With DFT (PBE), we obtain for RuGa [P4/mmm] (at 3 GPa) an electronic DOS in a window of about ±0.2 eV centered on the Fermi energy of 0.922 states/eV per atom and an avg. Fermi velocity v_F of 4.661 10⁵ m/s.